{"formula": "Co3Ir", "sg": "I4/mmm, no. 139", "xc": "r²SCAN", "mean Bader basin volume (Co) [Å³]": 10.3, "mean Bader basin volume (Ir) [Å³]": 17.2}